First-principles data

Calculations on ordered Mg0.25Zn0.75O [#156] (ε_[0001] = -3%, uniaxial) with SevenNet-0 (machine-learned potential) yield a volume of 12.2 Å³/atom.